## Ru [P6₃/mmc], impurity-diffusion jump of one tin atom into a neighboring ruthenium vacancy, 2.7 Å jump with fractional vector 1, 1, 0
PBEsol + a wind-force scattering model results
remark: the same calculation in r2SCAN missed its lab check; its sign is often wrong in transition metals
electron-wind coefficient K, the wind's effective charge times the resistivity (negative if pushed along the electron flow) (current along the jump): 82 μΩ cm

## Al [Fm3̄m], impurity-diffusion jump of one tantalum atom into a neighboring aluminum vacancy, 2.83 Å jump with fractional vector 0, 0.5, 0.5
LAK + a wind-force scattering model results
remark: the same calculation in r2SCAN missed its lab check
electron-wind coefficient K, the wind's effective charge times the resistivity (negative if pushed along the electron flow) (current along the jump): -1111 μΩ cm

## Mo [Im3̄m], impurity-diffusion jump of one rhodium atom into a neighboring molybdenum vacancy, 2.73 Å jump with fractional vector 0.5, 0.5, 0.5
r2SCAN + a wind-force scattering model results
remark: this method missed its lab check; its sign is often wrong in transition metals
electron-wind coefficient K, the wind's effective charge times the resistivity (negative if pushed along the electron flow) (current along the jump): -221 μΩ cm

## Ta [Im3̄m], vacancy-mediated Ta self-diffusion jump, 2.86 Å jump with fractional vector 0.5, 0.5, 0.5
RPBE + a wind-force scattering model results
remark: the same calculation in r2SCAN missed its lab check; its sign is often wrong in transition metals
electron-wind coefficient K, the wind's effective charge times the resistivity (negative if pushed along the electron flow) (current along the jump): 100 μΩ cm